| Compound | Space group | System | Method | Result | lab value |
|---|---|---|---|---|---|
| ordered Ta0.5Nb2.5C2 | C2/m, #12 | (11-2) slab | r²SCAN | E_surf 2.2 J m⁻² | - |
| GaSrSiH | P3m1, #156 | (11-20) slab | r2SCAN+rVV10 | E_surf 1.0 J m⁻² | - |
| Al2InAu6 | C2/c, #15 | - | r2SCAN+rVV10 | magnetization M 0.0 μB/atom | - |
| ZnMg2S3 | Cc, #9 | - | DD-RSH-CAM with spin-orbit coupling | offset of the lowest direct gap above the band gap calculated with DD-RSH-CAM 0.00 eV | - |
| InSc2Se | P6_3/mmc, #194 | - | r2SCAN+rVV10 | magnetization M 0.0 μB/atom | - |
| Y2C3N6 | C2/m, #12 | Be_i | r²SCAN | Be binding energy (one added atom) -1.84 eV; volume change on inserting one Be atom 2.5 Å³; net cell magnetic moment change ΔM for one added Be atom 0.00 Bohr magnetons | - |
| HfGeO4 | I41/a | - | r2SCAN+rVV10 | bulk modulus 244 GPa | bulk modulus 242 GPa |
| GaCdSbS | R3m, #160 | (11-20) slab | band alignment (HSE06, as a correction to r2SCAN+rVV10) | HSE06 driving force for photocatalytic H₂ evolution at pH 7 0.02 eV; E(O₂/H₂O) − EV (HSE06, pH 7) -0.28 eV; min(HER margin, OER margin) at pH = 7 (HSE06, most stable surface) -0.28 eV | - |
| Al3Mn | P-1, #2 | without spin polarization | r²SCAN | E_form -0.1 eV per atom | Al3Mn (phase not stated): formation enthalpy -15.3 kcal/mol (298 K) |
| InScSe3 | Cmc2_1, #36 | - | r2SCAN+rVV10 | D_calc 4.96 g/cm^3; energy relative to competing phases 29 meV/atom; cohesive energy of the solid 4.29 eV per atom | - |
| ZnCsI3 | Cmc2_1, #36 | - | r2SCAN+rVV10 | V/N 42 A^3/atom | - |
| Hg3Mg8SrS12 | P1, #1 | - | r2SCANh | theoretical band gap 2.9 eV | - |